First-principles data

With r2SCAN+D3(BJ)+SOC, we obtain for Li substituting for Mg (site 1 of 2) in Mg3Pt12Au [P4/mmm] (1 in 6) (remark: doubtful: it includes the strain energy of another functional's geometry) a substitution energy of 0.83 eV.

Calculations on Te substituting for Se (next to 2 Pt and 1 Zr) in HfZr2PtSe8 [P2/m] (1 in 16) with rev-vdW-DF2 yield a substitution energy of 0.34 eV.

Calculations on S substituting for O (site 1 of 3) in Ga2Al3O8 [C2/m] (1 in 16) with LDA (remark: doubtful: it includes the strain energy of another functional's geometry) yield a substitution energy of 4.93 eV.

With r2SCAN+SOC, we obtain for a Si-on-Ga substitution (Si_Ga) (site 2 of 3) in ordered In0.25Ga0.75Sb [Pm] (1 in 12) (remark: doubtful: it includes the strain energy of another functional's geometry) a substitution energy of 1.42 eV.

Calculations on a Bi-on-Sr substitution (Bi_Sr) in rocksalt strontia (1 in 16) with WC (remark: doubtful: it includes the strain energy of another functional's geometry) yield a substitution energy of 5.71 eV.

With r2SCAN+SOC, we obtain for a Pt-on-Au substitution (Pt_Au) in intermetallic AuGa [Pnma] (1 in 16) (remark: doubtful: it includes the strain energy of another functional's geometry) a substitution energy of -1.01 eV.

With r2SCAN+SOC, we obtain for a Bi-on-Sn substitution (Bi_Sn) in ordered Sn0.1Ge0.9 [I-4m2] (1 in 5) (remark: doubtful: it includes the strain energy of another functional's geometry) a substitution energy of 1.23 eV.

With HSE, we obtain for Fe substituting for Pd in Pd3In [Pm-3m] (1 in 24) a substitution energy of -0.42 eV.

With PBEsol+D3(BJ), we obtain for Sn substituting for Sb in K4Cu2SbBi [Amm2] (1 in 4) (remark: doubtful: it includes the strain energy of another functional's geometry) a substitution energy of 1.38 eV.

With WC, we obtain for a Mo-on-Sn substitution (Mo_Sn) in fluorite-type PtSn2 (1 in 16) (remark: doubtful: it includes the strain energy of another functional's geometry) a substitution energy of 1.91 eV.

Calculations on a Se-on-S substitution (Se_S) (site 1 of 8) in beryllium cadmium zinc sulfide BeCdZn2S4 [Cm] (1 in 16) with r2SCAN+rVV10 (remark: doubtful: it includes the strain energy of another functional's geometry) yield a substitution energy of 0.50 eV.

Calculations on a Sb-on-Bi substitution (Sb_Bi) in intermetallic ZrPd6Bi [P4/mmm] (1 in 4) with r2SCAN+SOC (remark: doubtful: it includes the strain energy of another functional's geometry) yield a substitution energy of -0.72 eV.

Calculations on a Ta-on-Nb substitution (Ta_Nb) in intermetallic Nb2Pt9Au [P4/mmm] (1 in 8) with GGA-PBEsol yield a substitution energy of -0.25 eV.

Calculations on a Se-on-S substitution (Se_S) in rhodium bismuth sulfide Rh3Bi2S2 [I213] (1 in 8) with GGA-PBEsol yield a substitution energy of 0.25 eV.

Calculations on a Nb-on-Mo substitution (Nb_Mo) (site 2 of 3) in titanium molybdenum gallium carbide TiMo3Ga2C2 [P3m1] (1 in 12) with HSE yield a substitution energy of -1.02 eV.

With r2SCAN+rVV10, we obtain for a B-on-Si substitution (B_Si) in wurtzite-stannite MgCu2SiSe4 (1 in 4) a substitution energy of 1.26 eV.

Calculations on a C-on-O substitution (C_O) (site 1 of 5) in CaGe2O5 [P-1] (1 in 20) with GGA-PBEsol yield a substitution energy of 7.72 eV.

With SevenNet-l3i5 (machine-learned potential), we obtain for Zn substituting for Au in MnPd9Au2 [P4/mmm] (1 in 4) a substitution energy of -1.15 eV.

With HSE, we obtain for Sb substituting for P (next to 3 Mo and 3 Ta) in TaNbMo4P6 [P-6m2] (1 in 18) a substitution energy of 2.79 eV.

With r²SCAN, we obtain for Co substituting for Ge in A15 Mo3Ge [Pm-3n] (1 in 8) a substitution energy of 1.07 eV.

Calculations on an Ir-on-Pt substitution (Ir_Pt) (next to 2 Ga and 10 Pt) in intermetallic Pt8Ga [I4/mmm] (1 in 24) with SevenNet-l3i5 (machine-learned potential) yield a substitution energy of 0.36 eV.

With AM05, we obtain for Ag substituting for Au (next to 2 Au, 2 In and 3 Sn) in Au4InSn2 [Pbam] (1 in 16) (remark: doubtful: it includes the strain energy of another functional's geometry) a substitution energy of 0.40 eV.

With SevenNet-l3i5 (machine-learned potential), we obtain for a Zn-on-Au substitution (Zn_Au) in intermetallic BaAu [Pnma] (1 in 16) a substitution energy of 1.04 eV.

With r²SCAN, we obtain for a Si-on-N substitution (Si_N) (site 4 of 5) in RbCN5O2 [P1] (1 in 20) a substitution energy of -2.86 eV.